Simulation summary

PBE0 run on 2H-AlN, S at the N position neighboring Hf at the Al position (remark: at or just beyond a band edge in HSE06) finished: transition level above valence band (0/-1) = 6.02 eV, transition level below conduction band (0/-1) = 0.30 eV